Computed values

crystal	symmetry	system	method	WF [eV]
Mg2LaZn2	I4/mmm	(100) surface, 6.5 Å film	r2SCAN+SOC	3.30